DFT results

HSE06+MBD-FI (on r2SCAN+rVV10's structures) run on MgSnO2(OH)2 in C2/m, scheme: MBD-FI, parts: layers finished: HSE06+MBD-FI exfoliation energy = 63.7 meV/Å^2
HSE06+MBD-FI (on r2SCAN+D4's structures) run on MoSiN3H in R3m, scheme: MBD-FI, parts: layers finished: HSE06+MBD-FI exfoliation energy = 39.5 meV/Å^2
HSE06+MBD-FI (on r2SCAN+rVV10's structures) run on tin sesquioxide (Sn2O3) in R-3, scheme: MBD-FI, parts: layers finished: HSE06+MBD-FI exfoliation energy = 13.4 meV/Å^2
HSE06+MBD-FI (on r2SCAN+D4's structures) run on HfSe5 in Cmcm, scheme: MBD-FI, parts: layers finished: HSE06+MBD-FI exfoliation energy = 13.7 meV/Å^2
HSE06+MBD-FI (on r2SCAN+rVV10's structures, with its gain from restacking) run on Al7Cr3Te14 in P-3, scheme: MBD-FI, parts: layers finished: HSE06+MBD-FI exfoliation energy = 13.2 meV/Å^2
HSE06+MBD-FI (on r2SCAN+U+rVV10's structures) run on Mn(H2PO4)2 in C2/c, scheme: MBD-FI, parts: layers finished: HSE06+MBD-FI exfoliation energy = 13.5 meV/Å^2
HSE06+MBD-FI (on r2SCAN+D4's structures) run on Bi(OH)2F in Pmmn, scheme: MBD-FI, parts: layers finished: HSE06+MBD-FI exfoliation energy = 32.0 meV/Å^2
HSE06+MBD-FI (on r2SCAN+rVV10's structures) run on CdSnO2(OH)2 in C2/m, scheme: MBD-FI, parts: layers finished: HSE06+MBD-FI exfoliation energy = 59.8 meV/Å^2
HSE06+MBD-FI (on r2SCAN+rVV10's structures) run on V2Mo2O11 in R-3m, scheme: MBD-FI, parts: layers finished: HSE06+MBD-FI exfoliation energy = 36.3 meV/Å^2
HSE06+MBD-FI (on r2SCAN+rVV10's structures) run on ZnNiP2S6 in P21, scheme: MBD-FI, parts: layers finished: HSE06+MBD-FI exfoliation energy = 12.5 meV/Å^2
HSE06+MBD-FI (on r2SCAN+U+rVV10's structures) run on Co2TiSi4O12 in P-1, scheme: MBD-FI, parts: layers finished: HSE06+MBD-FI exfoliation energy = 10.5 meV/Å^2
HSE06+MBD-FI (on r2SCAN+rVV10's structures) run on BiS2 in C2/m, scheme: MBD-FI, parts: layers finished: HSE06+MBD-FI exfoliation energy = 20.2 meV/Å^2
HSE06+MBD-FI (on r2SCAN+rVV10's structures, with its gain from restacking) run on InCrNbO7 in P-3, scheme: MBD-FI, parts: layers finished: HSE06+MBD-FI exfoliation energy = 16.2 meV/Å^2
HSE06+MBD-FI run on 3R-niobium disulfide, scheme: MBD-FI, parts: layers finished: HSE06+MBD-FI exfoliation energy = 23.4 meV/Å^2
HSE06+MBD-FI run on 1T-germanium disulfide in P-3m1, scheme: MBD-FI, parts: layers finished: HSE06+MBD-FI exfoliation energy = 11.2 meV/Å^2
HSE06+MBD-FI (on r2SCAN+rVV10's structures) run on α-sodium hydroxide in Cmcm, scheme: MBD-FI, parts: layers (remark: unreliable with an alkali metal) finished: HSE06+MBD-FI exfoliation energy = 49.4 meV/Å^2
HSE06+MBD-FI run on ordered PbSnSe1.8S0.2 in Cm, scheme: MBD-FI, parts: layers finished: HSE06+MBD-FI exfoliation energy = 29.0 meV/Å^2
HSE06+MBD-FI run on GeNF in P-3m1, scheme: MBD-FI, parts: layers finished: HSE06+MBD-FI exfoliation energy = 11.7 meV/Å^2
HSE06+MBD-FI (on r2SCAN+rVV10's structures) run on Co20TaSe42 in R-3, scheme: MBD-FI, parts: layers finished: HSE06+MBD-FI exfoliation energy = 29.3 meV/Å^2